{"formula": "interstitial H near the interface of amorphous Al2O3 on amorphous Si3N4", "case": "3.8 Å into the amorphous Si3N4 from interface 2, bonded to 1 N at charge +1, bonded to 1 Si at charge -1", "xc": "TASK", "remark": "one site in one model; one charge is only metastable; its rebonding leaves an atom further out short of a bond; the H stays a proton, with its electrons on the stack's own atoms; not converged with the cell's size; its depth differs with its charge; the same calculation in HSE06 missed its lab check", "transition level above valence band of amorphous Si3N4 (0/-1) [eV]": -0.02}
{"formula": "interstitial nitrogen near the interface of SiO2 on Si3N4", "case": "located 1.1 Å inside the amorphous SiO2 layer from interface 2, coordinated by 1 N + 1 Si at charge +1 and by 3 Si at charge -3", "xc": "TASK", "remark": "one site in one model; includes a wider rearrangement of the stack; the defect moves or rebonds away from this site; not converged with the cell's size; an unsure charge correction; the same calculation in HSE06 missed its lab check", "transition level above valence band of amorphous Si3N4 (-1/-3) [eV]": 2.07}